Computed values

We ran r2SCAN on the (110) surface of BaSr2Ca3 (space group P4/mmm) (13.0 Å film) (remark: doubtful: the cells may differ in a second way, such as a distortion that only some of them made, so their differences needn't come from the stated change) and found that its z_max − z_min of the slab's atomic positions is 11.20 Å.
When the (001) surface of sodium chloride (NaCl) (14.0 Å film) is calculated with r2SCAN (remark: doubtful), the z_max − z_min of the slab's atomic positions is 11.26 Å and the min. internuclear distance is 2.744 Å.
We ran HSE06 on the (010) K2CdSbH surface (space group P21/m) (9.6 Å film) and found that its z_max − z_min of the slab's atomic positions is 7.726 Å and its min. internuclear distance is 1.875 Å.
When the (001) SrHN surface (space group Cmcm) (10.8 Å film) is calculated with HSE06, the z_max − z_min of the slab's atomic positions is 9.890 Å and the min. internuclear distance is 1.033 Å.
When the (001) Rb2PdH2 surface (space group I4/mmm) (12.7 Å film) is calculated with r2SCAN, the z_max − z_min of the slab's atomic positions is 9.862 Å and the min. internuclear distance is 1.690 Å.
When the (110) surface of Na2LiRhH6 (space group Fm-3m) (5.1 Å film) is calculated with HSE06, the z_max − z_min of the slab's atomic positions is 4.660 Å and the min. internuclear distance is 1.607 Å.
When the (100) surface of SrBe2PAs (space group I4mm) (3.7 Å film) is calculated with r2SCAN (remark: doubtful: the cells may differ in a second way, such as a distortion that only some of them made, so their differences needn't come from the stated change), the z_max − z_min of the slab's atomic positions is 4.693 Å.
When the (0001) Ti6Ta2Mo surface (space group P-3) (11.2 Å film) is calculated with PBEsol, the z_max − z_min of the slab's atomic positions is 9.990 Å.
When the (010) SrMgH4 surface (space group Cmc21) (19.9 Å film) is calculated with HSE06, the z_max − z_min of the slab's atomic positions is 18.86 Å and the min. internuclear distance is 1.861 Å.
When the (11-20) BaAlSnH surface (space group P3m1) (4.6 Å film) is calculated with HSE06, the z_max − z_min of the slab's atomic positions is 4.568 Å and the min. internuclear distance is 1.667 Å.
When the (100) surface of Co3Al2B2 (space group Cmmm) (5.8 Å film) is calculated with PBEsol (remark: doubtful: the cells may differ in a second way, such as a distortion that only some of them made, so their differences needn't come from the stated change), the z_max − z_min of the slab's atomic positions is 5.028 Å.
We ran HSE06 on the (001) surface of Fr5HF4 (space group I4/m) (6.1 Å film) and found that its z_max − z_min of the slab's atomic positions is 3.196 Å and its min. internuclear distance is 2.911 Å.
We ran HSE06 on the (110) Cs2NaScH6 surface (space group Fm-3m) (6.3 Å film) and found that its z_max − z_min of the slab's atomic positions is 5.304 Å and its min. internuclear distance is 1.929 Å.
When the (100) surface of rubidium hydrosulfide (RbHS) (space group Cmcm) (9.8 Å film) is calculated with HSE06, the z_max − z_min of the slab's atomic positions is 9.310 Å and the min. internuclear distance is 1.337 Å.
When the (11-20) surface of SrAg2Zn (space group R3m) (6.8 Å film) is calculated with r2SCAN (remark: doubtful: the cells may differ in a second way, such as a distortion that only some of them made, so their differences needn't come from the stated change), the z_max − z_min of the slab's atomic positions is 5.237 Å.
When the (010) CsBeBr3 surface (space group Cmc21) (21.4 Å film) is calculated with r2SCAN (remark: doubtful: the cells may differ in a second way, such as a distortion that only some of them made, so their differences needn't come from the stated change), the z_max − z_min of the slab's atomic positions is 18.50 Å.
When the (0001) MgMn2F6 surface (space group R-3) (15.2 Å film) is calculated with r2SCAN (remark: doubtful: the cell's symmetry or starting geometry may have kept it from a lower structure), the z_max − z_min of the slab's atomic positions is 11.06 Å.
We ran HSE06 on the (001) surface of H2InPO5 (space group P-1) (13.0 Å film) and found that its z_max − z_min of the slab's atomic positions is 11.86 Å and its min. internuclear distance is 0.974 Å.
We ran r2SCAN on the (110) Co2NiB surface (space group I-4) (11.8 Å film) and found that its z_max − z_min of the slab's atomic positions is 10.52 Å and its min. internuclear distance is 2.028 Å.
When the (010) Rb2HOBr surface (space group P21/m) (8.8 Å film) is calculated with HSE06, the z_max − z_min of the slab's atomic positions is 7.942 Å and the min. internuclear distance is 0.957 Å.
We ran PBEsol on the (11-20) NiAg2Al5 surface (space group R3m) (7.1 Å film) and found that its z_max − z_min of the slab's atomic positions is 5.790 Å and its min. internuclear distance is 2.295 Å.
We ran HSE06 on the (100) Cs2AuH5 surface (space group I4mm) (6.2 Å film) and found that its z_max − z_min of the slab's atomic positions is 5.000 Å and its min. internuclear distance is 1.625 Å.
We ran HSE06 on the (001) BaH4O2Br2 surface (space group C2/c) (7.6 Å film) and found that its z_max − z_min of the slab's atomic positions is 7.649 Å and its min. internuclear distance is 0.963 Å.
We ran r2SCAN on the (010) PtAu4Ag surface (space group Cmc21) (14.8 Å film) (remark: doubtful: the cells may differ in a second way, such as a distortion that only some of them made, so their differences needn't come from the stated change) and found that its z_max − z_min of the slab's atomic positions is 13.54 Å.
When the (010) Cs2SiH2F4 surface (space group C2/m) (5.9 Å film) is calculated with r2SCAN, the z_max − z_min of the slab's atomic positions is 4.619 Å and the min. internuclear distance is 1.524 Å.
We ran r2SCAN on the (100) Mg5La2Sc surface (space group I4/mmm) (10.0 Å film) (remark: doubtful: the cells may differ in a second way, such as a distortion that only some of them made, so their differences needn't come from the stated change) and found that its z_max − z_min of the slab's atomic positions is 8.116 Å.
When the (100) surface of BaO4 (space group C2/c) (4.9 Å film) is calculated with r2SCAN, the z_max − z_min of the slab's atomic positions is 3.822 Å.
When the (001) KHSe3 surface (space group P-1) (6.3 Å film) is calculated with PBEsol, the z_max − z_min of the slab's atomic positions is 5.344 Å and the min. internuclear distance is 1.488 Å.
When the (10-10) surface of ZrTiMn4 (space group P-3m1) (12.4 Å film) is calculated with PBEsol, the z_max − z_min of the slab's atomic positions is 11.28 Å.
We ran PBEsol on the (100) BaVNiP2 surface (space group I-4m2) (5.8 Å film) (remark: doubtful: the cells may differ in a second way, such as a distortion that only some of them made, so their differences needn't come from the stated change) and found that its z_max − z_min of the slab's atomic positions is 4.014 Å.
We ran HSE06 on the (110) surface of Fr2PdH6 (space group Fm-3m) (6.4 Å film) and found that its z_max − z_min of the slab's atomic positions is 5.040 Å and its min. internuclear distance is 1.603 Å.
When the (110) SrAsH surface (space group P21/m) (15.8 Å film) is calculated with HSE06, the z_max − z_min of the slab's atomic positions is 15.14 Å and the min. internuclear distance is 1.539 Å.